Q: What does r2SCAN give for cubic ReGa₂₆As₂₇ (space group F-43m)?
A: The magnetic moment is 0.00 μ_B/atom.

Task: estimate the HSE06 result for tetragonal Hg₂Cd₂ZnTe₅ (space group I-4m2).
Answer: computed energy gap 0.81 eV

Task: estimate the r2SCAN result for cubic Fe₇Ni (space group Im-3m).
Answer: atomic volume 11.6 Å3/atom

Task: estimate the r2SCAN result for hexagonal Eu₂Co₂I (space group P6₃/mmc) (remark: the magnetic order is undecided).
Answer: maximum local magnetic moment 6.91 μ_B, saturation magnetisation μ_0M_s 1.06 T, spin polarization ratio at the Fermi energy (absolute value) 63 % and energy by which FM order is favored over the best competing order -134 meV per magnetic atom

Q: What does r2SCAN give for triclinic Ca₄OsN₄ (space group P-1)?
A: The atomic volume is 15.2 Å3/atom.

Q: What does r2SCAN give for hexagonal Ta₃Se₄(41-50) surface (space group P6₃/m)?
A: The surface formation energy is 0.72 J/m².

Task: estimate the r2SCAN+rVV10 result for orthorhombic Zr₃Fe₄Si₄(011) surface (space group Immm).
Answer: work function Φ 3.85 eV

Task: estimate the r2SCAN+U+rVV10 result for monoclinic VMoO₂ (space group Pc).
Answer: compression modulus 157 GPa

Q: What does r2SCAN+U give for triclinic AgFe₂Mo₃O₁₂ (space group P-1)?
A: The O vacancy formation energy E_vac at the surface is 3.66 eV.

Task: estimate the r2SCAN+U result for Mg2CoV2O8 (space group Cmce).
Answer: formation energy -2.49 eV per atom

Q: What does r2SCAN give for orthorhombic BaCaSn (space group Pnma)?
A: The mass density is 4.30 g/cm^3, the energy relative to competing phases is -58 meV per atom and the crystal binding energy relative to isolated atoms is 3.29 eV per atom.

Q: What does HSE06 give for Mg4ZnSe5 (space group P21)?
A: The computed minimum direct energy gap is 3.46 eV and the computed E_gap with SO coupling is 3.34 eV.